Simulation summary

formula	space group	theory	alloy formation enthalpy from the Cc parent compounds AgHgAsS3 and AgCdAsS3 [meV per atom]
Ag2CdHgAs2S6	P1, no. 1	GGA-PBEsol	0.261